With PBEsol, we obtain for a (010)-oriented intermetallic Ba8ZnGa2 surface in C2/m, #12 (8.6 Å film) a density of states within about 0.2 eV of the Fermi energy of 1.329 states/eV per atom.
Calculations on Mg2BrI3 in Pm, #6 with TASK yield a calculated direct gap Eg,dir of 5.864 eV.
With BEEF-vdW, we obtain for the (11-20) surface of AcTlSe2 in R-3m (13.5 Å film) an E_vac − E_VBM of 4.48 eV.
Calculations on a (100)-oriented surface of BaGa2Si2 (barium gallium silicide) in Cmcm, #63 (6.4 Å film) with PBEsol yield a density of states within about 0.2 eV of the Fermi energy of 0.507 states/eV per atom.
Calculations on the (100) surface of BaSr3Sb2O in I4mm (12.4 Å film) with TASK yield a calculated bandgap energy of 0.18 eV.
Calculations on the (101) surface of BaIr2Sn2 in I4/mmm (8.3 Å film) with TM yield a workfunction of 3.61 eV.
Calculations on a (10-10)-oriented intermetallic Ca2MgAg3 surface in P-3m1, #164 (4.3 Å film) with BEEF-vdW yield a density of states within about 0.2 eV of the Fermi energy of 0.473 states/eV per atom.
With r²SCAN+rVV10, we obtain for a Se_Ag× center (site 2 of 2) in K2Ag2TiSe4 (potassium silver titanium selenide) in C222, #21 (36-atom cell) a calculated max. energy gap near EF of 1.418 eV and a calculated gap between the highest occupied and lowest unoccupied levels of 0.167 eV.
Calculations on the (110) surface of Sc2RuCo in P4/mmm (4.4 Å film) with HISS (remark: doubtful: the cells may be in different spin or electronic states, so their differences needn't come from the stated change) yield a net spin moment of 0.50 μB per atom.
Calculations on a Te_i× center in Cd6ZnSe3Te4 in P1, #1 (28-atom cell, from the pure elements) with MACE-MPA-0+D3(BJ) (machine-learned potential) yield a ΔEf of 1.72 eV.
Calculations on a Hf_i× center in magnesium hafnate in R-3, #148 (40-atom cell, from the pure elements) with r2SCAN yield a ΔEf of 6.71 eV.
Calculations on Hf2Zr4Si3 (hafnium zirconium silicide) in Amm2, #38 with r2SCAN yield a formation energy of -0.79 eV/atom.
With r²SCAN+rVV10, we obtain for intermetallic VCrRh10 in Cm, #8 a density of states within about 0.4 eV of the Fermi energy of 1.091 states/eV per atom and a mixing energy relative to CrRh5 and VRh5 in the P-62m structure of -2.439 meV per atom.
Calculations on a (110)-oriented SnGe2Se2Te surface in Cmc2_1, #36 (5.7 Å film) with PET-MAD-S 1.6 (machine-learned potential) yield an E_surf of 0.08 J m-2.
With LDA, we obtain for In substituting for Ge in Sc4GeTe3 in Cmmm (1 in 4) a density of states within about 0.4 eV of the Fermi energy of 0.511 states/eV per atom.
With BEEF-vdW, we obtain for a Mg_Ti center (6-fold site) in titanium aluminum carbide 312 MAX phase (1 in 24) (remark: doubtful: it includes the strain energy of another functional's geometry) a ΔE_sub of 3.45 eV.